Simulation summary

rock-salt AgBr (Fm-3m)
functional: PBEsol
ε(0): 13.4
experiment: static permittivity 12.4 (bromirite)

Ti₃InB₄ (#47)
functional: MACE-MPA-0 (machine-learned potential)
K_0: 186 GPa

Sc₂Cu₂S₂TeSe (#8)
functional: SevenNet-l3i5+D3(BJ) (machine-learned potential)
volume per atom: 19.9 Å³ per atom

Ge2SSe (R-3m)
functional: PET-OMAD-S (machine-learned potential)
modulus of rigidity (Hill average): 34.96 GPa
Hill-averaged Young's modulus: 89.06 GPa
C11: 110.4 GPa
C12: 33.53 GPa
C13: 53.02 GPa
C33: 90.83 GPa